Computed values

Compound; Symmetry; System; Method; Remark; Isotropic hyperfine coupling constant of ¹⁷⁷Hf [MHz]; ¹⁷⁷Hf anisotropic hyperfine parameter b (A∥ = a + 2b) [MHz]
monoclinic HfO2; P21/c; Mg on Hf's site next to interstitial Li, charge 0, spin 1/2, about C1 symmetry, nucleus: Hf with 7 O at 2.03 to 2.23 Å, 2.18 Å from the atom with the most spin; DFT-HSE06; "this charge is never the stable one; the isotropic part lacks core polarization"; -17.2; -0.75